{"formula": "Si2GeC", "sg": "P3m1, No. 156", "xc": "PBEsol", "DOS within ~0.4 eV of EF [states/eV per atom]": 0.219}
{"formula": "Hf2Ta3C5", "sg": "C2/m, No. 12", "case": "neutral tantalum vacancy (site 1 of 2), 30-atom host supercell", "xc": "PBE", "DOS within ~0.4 eV of EF [states/eV per atom]": 0.269}
{"formula": "BiSbSe2Te", "sg": "Cm", "case": "Cl substituting for Se (site 1 of 4), 1 in 12", "xc": "r²SCAN", "remark": "doubtful: it includes the strain energy of another functional's geometry", "substitution energy E_sub [eV]": -0.11}
{"formula": "K3AuGe4", "sg": "Pmmn, No. 59", "case": "neutral gold vacancy, 32-atom cell, μi = μi(pure element)", "xc": "r²SCAN", "remark": "doubtful", "formation enthalpy [eV]": 1.37}
{"formula": "(11-20) ZrSiC2 surface", "sg": "P63mc, No. 186", "case": "8.3-Å-thick slab", "xc": "PBE", "surface energy σ [J/m2]": 1.07}
{"formula": "sanmartinite (ZnWO4)", "case": "(010) slab, 17.5-Å-thick slab", "xc": "HSE06@PBE", "ionization potential [eV]": 8.47}
{"formula": "TiMoWSnS8", "sg": "P-1", "xc": "r²SCAN", "density ρ [g/cm^3]": 4.700, "average nearest-neighbor distance ⟨dNN⟩ [Å]": 2.427, "lattice parameter a [Å]": 6.658, "b lattice parameter [Å]": 6.768, "c-axis lattice parameter [Å]": 7.413, "average nearest-neighbor distance around Mo (CN = 6) [Å]": 2.424}
{"formula": "(111) α-Sn surface", "case": "d_slab = 11.3 Å, hydrogen termination", "xc": "PBE", "ionization potential [eV]": 4.38}
{"formula": "AgAuIn2N2I2", "sg": "C2, No. 5", "xc": "LDA", "remark": "doubtful: it includes the strain energy of another functional's geometry", "E_mix (ref. AgInNI and AuInNI, both I212121) [meV per atom]": -4.437}
{"formula": "InGa2Al3P6", "sg": "Cm, No. 8", "xc": "PBEsol", "average nearest-neighbor distance around Ga (CN = 4) [Å]": 2.365}
{"formula": "SiGe", "sg": "C2/c", "case": "(001) surface, 8.3 Å film, hydrogen-capped", "xc": "PBE", "calculated E_gap [eV]": 1.44, "lab value": "Si0.5Ge0.5 (alloy, amorphous): optical gap = 1.43 eV (film, hydrogenated a-Si,Ge:H, about 50 at.% Ge, magnetron sputtered, Tauc plot)"}
{"formula": "YPtBi", "sg": "F-43m", "xc": "r²SCAN", "average volume per atom [A^3/atom]": 25.1}
{"formula": "Bi2Sb4Se6Te3", "sg": "C2/m", "case": "sheet, 1 layer", "xc": "PBE+D3(BJ)", "energy of cleavage [J/m2]": 0.41}
{"formula": "NiFe", "case": "(110)-oriented slab, roughly 9 Å in thickness, corresponding to a {100} face of the cubic parent", "xc": "PBE", "lattice parameter a [Å]": 3.555, "b lattice parameter [Å]": 3.576, "average nearest-neighbor distance ⟨dNN⟩ [Å]": 2.478, "z_max − z_min of the atomic positions [Å]": 7.058}
{"formula": "Zn2SiO4", "sg": "I-42d, No. 122", "case": "neutral zinc vacancy, 28-atom host supercell", "xc": "r²SCAN", "cell spin magnetic moment [Bohr magnetons]": 2, "highest spin magnetic moment among all atomic sites [Bohr magnetons]": 0.204}
{"formula": "GeIn2Te4", "sg": "R-3m, No. 166", "xc": "rev-vdW-DF2", "enthalpy of formation [eV/atom]": -0.20}